First-principles data

Task: estimate the PBEsol result for tantalum-site hafnium in B2 TaMo (sublattice concentration 1/16).
Answer: mean density of states in a window of roughly ±0.4 eV centred on EF 0.726 states/eV per atom

Q: What does LDA give for a (11-20)-oriented Ba2PCl surface (space group R-3m) (4.6 Å thick film)?
A: The electron affinity (EA) is 1.9 eV.

Q: What does LDA give for the (11-20) surface of BaSi2 (space group P6/mmm) (10.2 Å film)?
A: The work function Φ is 3.3 eV.

Q: What does PBEsol give for the (010) surface of ZrCoH3 (space group Cmcm) (5.1 Å film)?
A: The surface energy σ is 2.4 J/m².

Q: What does PBE give for the (100) surface of Pt2GeSi (space group Pmma) (7.3 Å film)?
A: The work function Φ is 4.9 eV.

Task: estimate the PBEsol result for a (001)-oriented tetragonal molybdenum dioxide surface (7.9 Å thick film).
Answer: avg. NN distance rNN 1.900 Å, slab thickness between the outermost nuclei 5.992 Å and shortest interatomic distance 1.874 Å

Q: What does PW91 give for a neutral carbon-on-silicon antisite defect (site 2 of 2) in SnSi2C3 (space group P3m1) (54-atom supercell)?
A: The theoretical widest gap in the density of states around EF is 0.665 eV and the theoretical ε(lowest unoccupied) − ε(highest occupied) is 0.665 eV.

Q: What does r2SCAN give for the (11-20) surface of Al2O3 (space group R3m) (9.1 Å film)?
A: The ionisation energy is 7.0 eV.

Task: estimate the PBEsol result for NbWB2 (space group Amm2).
Answer: mean density of states in a window of roughly ±0.2 eV centred on EF 0.364 states/eV per atom and Fermi velocity averaged over the Fermi surface 6.021 10⁵ m/s

Q: What does PBE give for a (001) film of Pd (about 10 Å thick, with Ir for the outermost Pd)?
A: The mean density of states in a window of roughly ±0.2 eV centred on EF is 1.645 states/eV per atom.

Q: What does r2SCAN give for a neutral Si-on-Co antisite (site 2 of 2) in Co3NiSi8 (space group I4/mmm) (24-atom cell)?
A: The mean density of states in a window of roughly ±0.4 eV centred on EF is 0.241 states/eV per atom.

Task: estimate the PBEsol result for Cd4MgZn3Te8 (space group I-4m2).
Answer: mass per unit volume 5.588 g/cm³, avg. NN distance rNN 2.685 Å, a-axis lattice constant 8.919 Å, length of lattice vector c 12.63 Å, mean separation ⟨d⟩ between zinc and its 4 closest neighbors 2.651 Å and mean separation ⟨d⟩ between magnesium and its 4 closest neighbors 2.756 Å